DFT results

| compound | symmetry | method | result |
|---|---|---|---|
| Zn17ScCa | R3m | r2SCAN meta-GGA | Ca-3d N(EF) per eV per Ca atom 0.58; Sc-3d N(EF) per eV per Sc atom 0.84; Zn-3d N(EF) per eV per Zn atom 0.006 |
| Ca2LaBiN | P4/mmm | r2SCAN+rVV10 | V/N 24 Å3/atom |
| In7Ba2Si | P-4m2 | r2SCAN meta-GGA | unscreened free-carrier plasma energy ħω_p 4.14 eV; lowest unscreened intraband plasma energy over electric-field directions 1.61 eV; energy of the lowest-lying plasmon 10.65 eV; plasmonic figure of merit −ε′/ε″ at 633 nm 0.11; solar absorptance of an opaque sample 37 %; fraction of daylight transmitted by a 10-nm-thick film 19 % |
| Ga3Zr4Y2N3 | C2/c | r2SCAN meta-GGA | Y-site Vzz 4.13 ×10²¹ V/m²; Y quadrupolar asymmetry parameter ηQ 0.10 |
| C5H6ClN3O2 | P-1 | r2SCAN+rVV10 | Cl-site Vzz 38.1 ×10²¹ V/m²; Cl quadrupolar asymmetry parameter ηQ 0.21; size of the Cl NMR quadrupolar coupling CQ 75.3 MHz; highest Cl NQR frequency 37.9 MHz |
| In2Rh2Ca3 | Pbcm | r2SCAN meta-GGA | Ca-3d N(EF) per eV per Ca atom 0.27; Rh-4d N(EF) per eV per Rh atom 0.42; In-5s N(EF) per eV per In atom 0.045; In-5p N(EF) per eV per In atom 0.74 |
| AgMgGd | P-62m | r2SCAN meta-GGA | ωp 1.97 eV; Fermi velocity vF (rms) 2.38 ×10⁵ m/s; resistivity–mean free path product (ρλ) 34.6 ×10⁻¹⁶ Ω m²; plasma frequency along the direction where it is lowest 1.77 eV; maximum Drude plasma frequency 2.31 eV; product of bulk resistivity and mean free path (ρ0λ) along the optimal axis 26.9 ×10⁻¹⁶ Ω m² |
| CuNi4La2Sb3 | P-4m2 | r2SCAN meta-GGA | La-site Vzz -0.66 ×10²¹ V/m²; La quadrupolar asymmetry parameter ηQ 0.50; size of the La NMR quadrupolar coupling CQ 3.30 MHz; highest La NQR frequency 0.688 MHz; Cu-site Vzz 2.78 ×10²¹ V/m²; Cu quadrupolar asymmetry parameter ηQ 0.00 |